Calculated properties

Ti4N3 (Cmmm) / DFT (r2SCAN) / Ti 3d partial density of states at the Fermi level per eV per Ti atom: 0.82 / N 2p partial density of states at the Fermi level per eV per N atom: 0.079